{"formula": "GeTaS4", "sg": "P2_1/m, #11", "xc": "r2SCAN+rVV10", "magnetic moment [μB per atom]": 0.00}
{"formula": "Co2SiO4", "sg": "I-42d, #122", "xc": "r2SCAN", "magnetic moment [μB per atom]": 0.00}
{"formula": "Fe14O19(OH)4", "sg": "C2, #5", "xc": "r2SCAN+U+rVV10", "magnetic moment [μB per atom]": 0.00}
{"formula": "Cu3WO5", "sg": "Pma2, #28", "xc": "r2SCAN+U", "magnetic moment [μB per atom]": 0.00}
{"formula": "Cs5Ca10Br2Cl2F21", "sg": "C2/m", "xc": "r2SCAN", "magnetic moment [μB per atom]": 0.00}
{"formula": "La8Fe4Ti4GeAsP2N12", "sg": "Pmm2, #25", "xc": "r2SCAN", "remark": "the magnetic order is undecided", "magnetic moment [μB per atom]": 0.03}
{"formula": "ZnNiPtO4", "sg": "Imma, #74", "xc": "r2SCAN+U", "magnetic moment [μB per atom]": 0.00}
{"formula": "CaPtGa2O5", "sg": "Pmmm", "xc": "r2SCAN", "magnetic moment [μB per atom]": 0.03}
{"formula": "BaSrBr4", "sg": "P2_1/m, #11", "xc": "r2SCAN", "magnetic moment [μB per atom]": 0.00}
{"formula": "ScCr2As2", "sg": "P4/nmm, #129", "xc": "r2SCAN+rVV10", "remark": "the magnetic order is undecided", "magnetic moment [μB per atom]": 0.00}
{"formula": "Na3Si3N5", "sg": "P-1, #2", "xc": "HSE06", "magnetic moment [μB per atom]": 0.00}
{"formula": "Ge2S3F2", "sg": "Pnma, #62", "xc": "r2SCAN+rVV10", "magnetic moment [μB per atom]": 0.00}
{"formula": "TaCoNiAl", "sg": "F-43m, #216", "xc": "r2SCAN", "magnetic moment [μB per atom]": 0.00}
{"formula": "Li6Mn2O5F3", "sg": "C2/m, #12", "xc": "r2SCAN+U", "magnetic moment [μB per atom]": 0.00}
{"formula": "CuGaO3", "sg": "C2/m, #12", "xc": "r2SCAN", "magnetic moment [μB per atom]": 0.00}
{"formula": "ScGaHfO5", "sg": "Pnma, #62", "xc": "r2SCAN", "magnetic moment [μB per atom]": 0.00}